formula, space group, functional, remark, energy of mixing from CdZnTe2 and CdZnS2 in the P3m1 structure [meV/atom]
Zn2Cd2TeS3, Cm, PBEsol+D3(BJ), doubtful: it includes the strain energy of another functional's geometry, 36.66